{"compound": "Ti3GaN", "space_group": "P4/mbm", "system": "(100) surface, d_slab = 11.3 Å", "method": "DFT-PBEsol", "electronic DOS in a window of about ±0.2 eV centered on the Fermi energy [states/eV per atom]": 0.975}
{"compound": "Y4AuAl3", "space_group": "P4/mmm", "system": "(110) surface, d_slab = 12.6 Å", "method": "DFT-r2SCAN", "electronic DOS in a window of about ±0.2 eV centered on the Fermi energy [states/eV per atom]": 0.565}
{"compound": "Cs2Pt2NiSe4", "space_group": "Fmmm", "method": "DFT-r2SCAN", "atomic volume [Å³ per atom]": 29.2}
{"compound": "ZrAg5", "space_group": "P4/mmm", "system": "(110) surface, d_slab = 6.2 Å", "method": "DFT-PBEsol", "specific surface energy [J/m²]": 1.29}
{"compound": "VMo3Ga2C2", "space_group": "P3m1", "system": "neutral Ga_V defect, cell size N_atoms = 32", "method": "HSEsol", "electronic DOS in a window of about ±0.4 eV centered on the Fermi energy [states/eV per atom]": 0.418}
{"compound": "VPt12Au3", "space_group": "P4/mmm", "system": "neutral O_i defect, 32-atom cell, chemical potentials of the pure elements", "method": "DFT-HSE06", "remark": "doubtful: it includes the strain energy of another functional's geometry", "E_f [eV]": 3.29}
{"compound": "ScBiO3", "space_group": "P2_1/c", "system": "(001) surface, d_slab = 3.8 Å", "method": "DFT-PBEsol", "specific surface energy [J/m²]": 0.47}
{"compound": "K2CdGeSe4", "space_group": "I-4", "method": "r2SCAN+rVV10", "atomic volume [Å³ per atom]": 29.8}
{"compound": "V2MoSe6", "space_group": "C2/m", "system": "free-standing 2D crystal, 2L", "method": "DFT-r2SCAN", "work function [eV]": 5.32}
{"compound": "CN5H4Cl", "space_group": "Cc", "system": "Te_Cl defect, site fraction 1/4", "method": "DFT-HSE06", "remark": "doubtful: it relaxed to a cell whose proportions differ from the given one's by over 8%", "substitution energy [eV]": 3.25}
{"compound": "FrLiWO4", "space_group": "I-4", "system": "Cd_Li defect, site fraction 1/4", "method": "DFT-HSE06", "calculated width of the largest electronic gap close to EF [eV]": 4.359, "calculated E_LUMO − E_HOMO [eV]": 0.774, "M_tot per cell [μ_B]": 1, "largest on-site spin moment [μ_B]": 0.291}
{"compound": "NaAlP2Se6", "space_group": "C2", "method": "rVV10", "atomic volume [Å³ per atom]": 25.0}